DFT results

Crystal, Space group, System, Theory, Result
orthorhombic Al1 Mg2 Ni2, Immm, -, BEEF-vdW, average DOS within approximately ±0.2 eV of the Fermi level 0.457 states/eV per atom
CO2, P42/mnm, at 0.5 GPa, PET-OMAD-S+D3(BJ) (machine-learned potential), lowest zone-center optical phonon frequency (negative if imaginary) 97.17 1/cm
monoclinic C1 Se2 Sn6, C2/m, -, DFT-PBEsol, atomic volume 23.7 Å³ per atom
tetragonal Ba1 Cu2 O2, I4_1/amd, -, DFT-HSE06, calculated band gap 2.73 eV